Calculated properties

We ran r2SCAN on an O atom (bonded to 3 In; 3.36 Å from the defect) at an O vacancy holding two H (charge +2; as one H on metal and a hydroxyl; the missing O was bonded to 1 In and 3 Zn; nearest metals Zn at 1.9 Å, In at 1.9 Å, Zn at 2.0 Å, Zn at 3.1 Å and Zn at 3.2 Å) in a-InGaZnO4 at a low density of 4.75 g/cm³ (remark: not checked against measurements; a learned potential made the glass; without the cell's charged background, about 0.2 eV higher per unit of positive charge; with the core hole its sign may differ) and found that its initial-state O 1s core-level binding energy shift relative to the O average in the defect-free film is 0.02 eV and its initial-state O 1s core-level binding energy shift relative to the same atom in the defect-free structure is 0.19 eV.